Computed values

We ran r2SCAN on MgGaB4 [P6/mmm] and found that its E_f is 0.1 eV atom⁻¹.
When Os5Ir [Amm2] is calculated with PBEsol, the E_f is 0.0 eV atom⁻¹.
We ran HSE06 on Ti7Pt [Fm-3m] (remark: doubtful: it includes the strain energy of another functional's geometry) and found that its E_f is -0.1 eV atom⁻¹.
We ran PBEsol on Ga3Se2 [R-3m] and found that its E_f is -0.3 eV atom⁻¹.
When Mg2HgTe3 [Imm2] is calculated with LDA (remark: doubtful: it includes the strain energy of another functional's geometry), the E_f is -0.6 eV atom⁻¹.
When LiSnCl3 [Pm] is calculated with PBEsol, the E_f is -1.3 eV atom⁻¹.
When CsGeN [P4/nmm] is calculated with r2SCAN+SOC, the E_f is 0.1 eV atom⁻¹.
When Sn5SiGe6 [P3m1] is calculated with r2SCAN, the E_f is 0.1 eV atom⁻¹.
We ran PET-OMAD-S (machine-learned potential) on HgTlBr3 [Pm-3m] and found that its E_f is -0.6 eV atom⁻¹.
When BaSrTi2O6 [R3m] is calculated with PBEsol, the E_f is -3.2 eV atom⁻¹.
We ran HSE06 on ZnAuPd3 [C2/c] and found that its E_f is -0.4 eV atom⁻¹.
We ran LDA on Ta3ScO9 [Pnma] (remark: doubtful: it includes the strain energy of another functional's geometry) and found that its E_f is -3.3 eV atom⁻¹.
We ran r2SCAN+rVV10 on AlB5N3As3 [Amm2] and found that its E_f is 0.0 eV atom⁻¹.
When SnZn2SeS2 [C2/m] is calculated with r2SCAN-L (remark: doubtful: it includes the strain energy of another functional's geometry), the E_f is -0.5 eV atom⁻¹.
When Na2Te5 [C2/m] is calculated with HSE06, the E_f is -0.4 eV atom⁻¹.
We ran MACE-MPA-0 (machine-learned potential) on Be3HgS3Te [P3m1] and found that its E_f is -0.5 eV atom⁻¹.